{"formula": "TiCo5(100)", "sg": "Cmmm, No. 65", "case": "t_film = 3.5 Å", "xc": "BEEF-vdW", "remark": "doubtful", "magnetization M [μB per atom]": 1.11}
{"formula": "InAlAsSb", "sg": "P-4m2, No. 115", "case": "neutral antimony on the aluminum site (Sb_Al), supercell of 32 atoms", "xc": "MS0", "remark": "doubtful", "net spin magnetization integrated over the cell [μ_B]": 0.223, "largest atomic spin magnetic moment [μ_B]": 0.030}
{"formula": "Rb2PdH6", "sg": "Fm-3m", "case": "Sr substituting for Rb, 1 in 8", "xc": "AM05", "remark": "doubtful", "net spin magnetization integrated over the cell [μ_B]": 0.001, "largest atomic spin magnetic moment [μ_B]": 0.000}
{"formula": "SrAg4In8", "sg": "C2/m, No. 12", "case": "neutral indium self-interstitial (In_i), 26-atom simulation cell, with respect to the elemental phases", "xc": "HSE06", "remark": "doubtful: it includes the strain energy of another functional's geometry", "E_f [eV]": 2.25}
{"formula": "PtCu2Al", "sg": "P4/mmm, No. 123", "case": "neutral aluminum on the platinum site (Al_Pt), 32-atom simulation cell, with respect to the elemental phases", "xc": "vdW-DF3-opt2", "remark": "doubtful: it includes the strain energy of another functional's geometry", "E_f [eV]": 1.45}
{"formula": "MgYPt2Si2", "sg": "P-3m1", "case": "(11-20) surface, 8.4 Å film", "xc": "v2-sregTM", "WF [eV]": 4.31}
{"formula": "IrB3", "sg": "P63/mmc", "case": "Al substituting for B (6-fold site), 1 in 54", "xc": "r2SCAN", "energy of substitution [eV]": 2.08}
{"formula": "MgTa2Pd9", "sg": "P4/mmm, No. 123", "case": "neutral tantalum on the palladium site (Ta_Pd) (site 3 of 4), 24-atom simulation cell, with respect to the elemental phases", "xc": "PET-MAD-S 1.6 (machine-learned potential)", "E_f [eV]": 1.16}